Simulation summary

At the optB88-vdW level, Cs2Ta2W9S22 (space group Amm2) shows a net spin moment of 0.00 Bohr magnetons per atom.
At the r²SCANh level, Mg₂₄OsMo₇N₃₂ (space group No. 8) (remark: the magnetic order is undecided) shows a net spin moment of 0.03 Bohr magnetons per atom.
At the r²SCAN level, Ru₂Ir₂Si₃As (space group No. 14) shows a net spin moment of 0.00 Bohr magnetons per atom.
At the r²SCAN level, SrAl₂O₄ (space group No. 62) shows a net spin moment of 0.00 Bohr magnetons per atom.
At the r²SCAN level, Tb3Ir2Ge3 (space group Cmcm) (remark: 4f moments left out) shows a net spin moment of 0.00 Bohr magnetons per atom.
According to r²SCAN+rVV10, TcGa₃₁Sn₇Sb₁₆AsTe₈ (space group No. 8) has a net spin moment of 0.08 Bohr magnetons per atom.
At the r²SCAN level, Cu3Au-type HfPt₃ shows a net spin moment of 0.00 Bohr magnetons per atom.
At the r²SCAN level, Pt6Cu2B (space group P-62m) shows a net spin moment of 0.00 Bohr magnetons per atom.
According to r²SCAN, CrPO₄ (space group No. 74) has a net spin moment of 0.00 Bohr magnetons per atom.
According to r²SCAN, Ir4Ga3Al (space group Im-3m) has a net spin moment of 0.00 Bohr magnetons per atom.
At the r²SCAN level, FeCo₄₇Si₂₃B (space group No. 1) shows a net spin moment of 0.55 Bohr magnetons per atom.
At the r²SCAN level, TiTaC (space group No. 109) shows a net spin moment of 0.00 Bohr magnetons per atom.
According to r²SCAN+rVV10, Ta₁₀As₃Se₂ (space group No. 67) has a net spin moment of 0.00 Bohr magnetons per atom.
According to r²SCAN, Pt₂Al₂Si (space group No. 164) has a net spin moment of 0.00 Bohr magnetons per atom.
At the r²SCAN level, La4Ni3Pt (space group Pmm2) shows a net spin moment of 0.00 Bohr magnetons per atom.
At the LDA level, Zr3Co4Si4 (space group Immm) shows a net spin moment of 0.00 Bohr magnetons per atom.